## initially bare MgO(100) after substitution of 0.7 O per nm², each by 2 F, reaction O(surface) + 2 HF(g) → 2 F(surface) + H2O(g), 1.41 nm² cell
RPBE//r2SCAN+rVV10 results
remark: not checked against measurements
mean reaction energy (from zero up to this coverage): -1.15 eV

## Ag(H2O)5+ + C3H4N2 = Ag(C3H4N2)(H2O)3+ + 2 H2O (in water), ligand, in any protonation state: pyrazole
ωB97M-V/SMD//B3LYP-D4 with no outer waters results
remark: this method missed its lab check; the method's mean absolute error on like measurements is 8.1 log units; a structure keeps a stray imaginary mode
log10 of the binding constant at 25 °C: 3.1
standard Gibbs energy of reaction at 25 °C: -17.5 kJ/mol

## amorphous TiO2 with 4.1 OH per nm², reaction [C2H3O2]* + MoO2Cl2 → Cl* + [C2H3O2]MoO2Cl* at a full inhibitor layer of acetic acid (bound by AcOH + OH* → C2H3O2* + H2O; 4.1 per nm²), less one molecule per cell,, 1.46 nm² cell, gas at 10 Pa
transition-state theory on optB88-vdW//r2SCAN+rVV10 results
remark: not checked against measurements; from a constrained structure, not a true saddle; one patch of a glass that a learned potential made; with estimated vibrations
log10 of the rate constant of the reaction from the adsorbed state in s⁻¹ (400 °C): 8.3

## the reaction Al(CH3)Br2* → Al(CH3)Br* + Br* on Mo(110)
harmonic transition-state theory on rev-vdW-DF2 results
remark: this method missed its lab check on barriers; a bond is so stretched that an adsorbate may be little more than its pieces; no saddle, as the path falls straight to the products; a reactant or product has no intact minimum; further bonds break past the saddle
log10 of the backward rate constant in s⁻¹ (300 °C, per site at unit coverages): 5.6